First-principles data

quartz (silicon(IV) oxide) (P3$_2$21), complex of C substituting for Si and an O interstitial, charge +1, C1 symmetry, local vibrational mode: the 2nd highest of 2
functional: DFT-r2SCAN
remark: its lab check passed, but had no case like this
harmonic wavenumber: 1488 cm⁻¹
harmonic LVM frequency (defect carbon as ¹³C instead of ¹²C): 1449 cm⁻¹

clean Si(111)-2×2 with adatoms, band of the Si-H stretch of SiH bonded to four Si (one mode per cell) at the reacting site after the step BH3(g) → BH2* + H* (at an adatom and the nearest rest atom (bare Si and bare Si)), 1.5 nm² cell
functional: r²SCAN+rVV10
remark: the product may have lower forms
harmonic wavenumber: 2120 cm⁻¹
anharmonic frequency (Morse estimate): 2036 cm⁻¹
ν̃_harm with H replaced by ²H: 1527 cm⁻¹

hydroxylated m-HfO$_2$($\bar{1}$11) with 2.3 terminal and 2.3 bridging OH groups per nm², band of the torsion of OH bonded to Hf (mixed with the motion of the slab's own bonds; one mode per cell) at the reacting site before the step O-H* + MoO2Cl2 → O-MoO2Cl* + HCl, 1.3 nm² cell
functional: rev-vdW-DF2
remark: such values missed their lab check in r2SCAN+rVV10; less sure, as it couples to atoms that were held
harmonic wavenumber: 544 cm⁻¹